{"formula": "TiTa3Hg", "sg": "P4/nmm", "xc": "r2SCAN", "ρ_calc [g/cm3]": 14.35, "energy above the lowest-energy combination of other phases [meV/atom]": 28, "cohesive energy per atom [eV atom⁻¹]": 5.83, "density of states at the Fermi level [per eV per atom]": 0.89}